Simulation summary

Task: estimate the PBEsol result for germanium-alloyed rutile TiO₂ containing 1 Ge in place of Ti per 8 formula units ((101) thin film commensurately strained to RuO₂, film space group P1̄) (remark: not checked against measurements).
Answer: softest optical mode frequency at Γ (24 atoms per cell, LO-TO splitting not included) 66 cm^-1 and Gamma-point frequency of the top optical branch (24-atom cell, nonanalytic term omitted) 814 cm^-1

Q: What does optB88-vdW//r²SCAN+rVV10 give for the reaction MoOCl4 → MoOCl3* + Cl* at a full inhibitor layer of aniline (bound by aniline → C6H6N* + ½ H2; 4.5 per nm²) on bare (100) face of TiN (A = 1.78 nm² per cell) (remark: not checked against measurements; other bonds change too)?
A: The ΔE_rxn (separated reactants → adsorbed products) is -0.88 eV.